DFT results

ZnGa4Al5 [P2/m], (110) surface, 6.1 Å film
functional: HSEsol
calculated band gap Eg: 0.00 eV

trigonal Zr₅TiN₆ [#164]
functional: hybrid DFT (HSE06)
DOS within ~0.4 eV of EF: 0.279 states/eV per atom